tetragonal Ni9Sn2Sb (#139), neutral vacant Ni site (site 3 of 4), 48-atom host supercell, chemical potentials taken from the elemental phases by DFT-HSE06 (remark: doubtful: it includes the strain energy of another functional's geometry) -> defect formation enthalpy ΔHf 0.47 eV
cubic ZrAuZn2 (#216), neutral vacant Zn site (next to 4 Zn and 4 Zr), 32-atom host supercell, chemical potentials taken from the elemental phases by DFT-PBEsol -> defect formation enthalpy ΔHf 0.08 eV